Pd3Br2Cl4 in P-1
functional: r2SCAN+rVV10
volume per atom: 23.7 Å^3/atom

Cu2HfTe3 in No. 12
functional: DFT-PBE
volumetric mass density: 7.49 g/cm3
decomposition energy (negative if stable): -32 meV atom⁻¹
cohesive energy (E_coh): 3.92 eV per atom

Ce3Ga in No. 221
functional: DFT-PBE
volumetric mass density: 8.00 g/cm3
decomposition energy (negative if stable): 8 meV atom⁻¹
cohesive energy (E_coh): 4.18 eV per atom
DOS at EF: 3.14 per eV per atom

BaMn3S4 in No. 3
functional: DFT-r2SCAN
site magnetic moment (max.): 4.01 Bohr magnetons
μ0M: 0.29 T

InGa4As4P in No. 82
functional: DFT-HSE06
calculated smallest direct gap: 1.36 eV

PbTiBr6 in No. 148
functional: r2SCAN+rVV10
volumetric mass density: 5.05 g/cm3
cohesive energy (E_coh): 3.29 eV per atom

KCu3Te3 in No. 69
functional: r2SCAN+rVV10
volumetric mass density: 5.52 g/cm3
decomposition energy (negative if stable): 3 meV atom⁻¹
cohesive energy (E_coh): 3.35 eV per atom
DOS at EF: 0.31 per eV per atom

Ba2CuO2Cl in No. 166
functional: r2SCANh
heat of formation: -2.38 eV per atom

NaTiH4 in P4/mmm
functional: DFT-r2SCAN
heat of formation: -0.27 eV per atom

V3O7 in No. 5
functional: DFT-r2SCAN
remark: the magnetic order is undecided
magnetic moment per atom: 0.10 μB/atom

CsV2OS2 in No. 123
functional: DFT-r2SCAN
site magnetic moment (max.): 1.61 Bohr magnetons
μ0M: 0.00 T
Fermi-level spin polarization magnitude: 0.0 %
E(lowest non-FM order) − E(FM): -219 meV per magnetic atom

Sc2Au2In in P4/mbm
functional: DFT-r2SCAN
heat of formation: -0.82 eV per atom

NaFeF4 in No. 43
functional: r2SCAN+U
calculated smallest direct gap: 3.75 eV

InVMoO7 in No. 160
functional: DFT-r2SCAN
magnetic moment per atom: 0.00 μB/atom

Ca2PbF6 in No. 189
functional: DFT-HSE06
heat of formation: -3.42 eV per atom

Mg2PN3 in Cmc21
functional: DFT-HSE06
calculated smallest direct gap: 5.79 eV

Na4P2S7 in No. 8
functional: r2SCAN+rVV10
heat of formation: -0.91 eV per atom

HfMn6GaGe5 in P6mm
functional: DFT-r2SCAN
volume per atom: 14.1 Å^3/atom

Sr2Pt3O8 in No. 166
functional: DFT-HSE06
calculated electronic band gap: 2.44 eV

Cu2Hg2Se2IBr in No. 51
functional: HSE06+D3
calculated electronic band gap: 1.84 eV

Na2PdH3 in Cmmm
functional: r2SCANh
calculated electronic band gap: 2.30 eV

Sm2CoGa3 in No. 25
functional: DFT-r2SCAN
volumetric mass density: 7.71 g/cm3
decomposition energy (negative if stable): 110 meV atom⁻¹
DOS at EF: 0.71 per eV per atom

Li3NO4 in No. 31
functional: DFT-r2SCAN
volume per atom: 8.7 Å^3/atom

double perovskite LiBa2ReO6 in No. 225
functional: DFT-r2SCAN
volumetric mass density: 6.99 g/cm3
decomposition energy (negative if stable): -90 meV atom⁻¹
cohesive energy (E_coh): 5.62 eV per atom

M'-TbTaO4
functional: DFT-PBE
remark: 4f moments left out
magnetic moment per atom: 0.00 μB/atom

SrGeTeO6 in No. 149
functional: DFT-HSE06
calculated smallest direct gap: 5.38 eV

OsBe4Si in No. 216
functional: DFT-r2SCAN
heat of formation: -0.35 eV per atom

KLiGa2H8 in R-3
functional: DFT-HSE06
calculated electronic band gap: 6.14 eV

CsWCl6 in No. 15
functional: DFT-PBE
heat of formation: -1.24 eV per atom

ZrTiSe4S2 in No. 6
functional: DFT-HSE06
calculated electronic band gap: 0.71 eV

MnCoNi2 in No. 123
functional: DFT-r2SCAN
volumetric mass density: 8.41 g/cm3
decomposition energy (negative if stable): 48 meV atom⁻¹
cohesive energy (E_coh): 4.44 eV per atom
DOS at EF: 0.50 per eV per atom

NbCoB2 in Pnma
functional: DFT-PBE
calculated electronic band gap: 0.00 eV